We ran DFT (r2SCAN) on an In-for-Si substitution (InSi) in thortveitite (Sc2Si2O7) (C2/m) (sublattice concentration 1/8) and found that its average distance from the impurity site to the 4 nearest atoms is 2.049 Å and its change in cell volume per atom is 3.008 %. We ran MACE-MPA-0 (machine-learned potential) on an Au-for-Rh substitution (AuRh) in tetragonal Mn2Ir9Rh (P4/mmm) (sublattice concentration 1/4) and found that its ΔE_sub is 1.53 eV. We ran N12-SX on a (100)-oriented film of AgCu7 (~7 Å thick, outermost Ag replaced by Rh) and found that its theoretical band gap is 0.00 eV. We ran r²SCANh on a neutral Ga antisite on the Sb site (GaSb) (site 1 of 5) in trigonal Ga3Al3AsSb5 (P3m1) (36-site supercell) (remark: doubtful) and found that its net spin magnetization integrated over the cell is 0.500 μB and its largest on-site spin moment is 0.063 μB. When cubic Ta6CrGa (Pm-3) is calculated with MACE-MPA-0 (machine-learned potential), the shear modulus (VRH average) is 64.98 GPa, the VRH Young's modulus is 168.9 GPa, the C11 is 244.1 GPa, the C12 is 88.61 GPa, the C44 is 57.63 GPa and the highest Gamma-point phonon wavenumber of the calculated cell is 124.8 cm⁻¹. When a Mo-for-Ag substitution (MoAg) in trigonal AgAlS2 (P3m1) (sublattice concentration 1/9) is calculated with DD-r²SCANH, the theoretical maximum bandgap in the neighbourhood of the Fermi energy is 1.890 eV, the theoretical energy gap between occupied and unoccupied states is 1.890 eV, the net spin magnetization integrated over the cell is 5 μB and the largest on-site spin moment is 3.193 μB. When undoped AgAlS2 (chalcopyrite, I-42d) is measured, the band gap is 3.13 eV. When Y substituting for Sc in thortveitite-type Sc2Ge2O7 (C2/m) (1 in 6) is calculated with hybrid DFT (HSE06), the ΔE_sub is -0.48 eV. We ran hybrid DFT (HSE06) on Sr2GeO4 (I4/mmm) and found that its lattice parameter along the a axis is 3.832 Å and its c-axis length is 12.32 Å. When an Ag-for-Ir substitution (AgIr) (site 1 of 3) in orthorhombic Ta3Ir5 (Cmmm) (sublattice concentration 1/20) is calculated with hybrid DFT (HSE06), the density of states N(E) averaged over approximately EF ± 0.4 eV is 0.478 states/eV per atom. We ran hybrid DFT (HSE06) on a tetragonal YPt2Cu(100) slab (I4/mmm) (film thickness 10.2 Å) (remark: doubtful) and found that its density of states N(E) averaged over approximately EF ± 0.2 eV is 0.336 states/eV per atom. We ran HISS on a rhombohedral NdOF(0001) slab (film thickness 13.0 Å) and found that its net magnetic moment μ is 1.00 μB per atom. When a La-for-Sc substitution (LaSc) in rhombohedral Sc3O (R-3c) (sublattice concentration 1/24) is calculated with PET-OMat-S (machine-learned potential), the ΔE_sub is 0.58 eV. When the (100) surface of V5W2Cr (I4/mmm) (10.6 Å film) is calculated with DFT (r2SCAN), the WF is 4.88 eV. When Ta substituting for Cr in CrAuSe4 (P2/m) (1 in 4) is calculated with WC (remark: doubtful: the moment doesn't fit the electron count, so bands are partly filled on this k-mesh), the theoretical energy gap between occupied and unoccupied states is 0.000 eV. When a (110)-oriented film of SrCaSn (ca. 11 Å thick) is calculated with DFT-LDA, the theoretical band gap is 0.39 eV. When a neutral vacancy on the Pt sublattice (VPt) (site 2 of 4) in tetragonal Hf2Pt9Bi (P4/mmm) (24-site supercell) is calculated with OFR2, the density of states N(E) averaged over approximately EF ± 0.4 eV is 0.444 states/eV per atom.